DFT results

With rev-vdW-DF2, we obtain for CH3CH2OH adsorbed on the Mo(110) surface precovered with 10.7 × 10^14 O atoms/cm² (surface cell area 1.12 nm²) (remark: the layer has a lower arrangement that the search missed) a d(O_ads–Mo_surf), shortest of 2.34 angstrom, a C-H bond length of the adsorbed species of 1.10 angstrom, a C–C bond length in the adsorbate of 1.51 angstrom, a C-O bond length of the adsorbed species of 1.49 angstrom and an O-H bond length of the adsorbed species of 0.98 angstrom.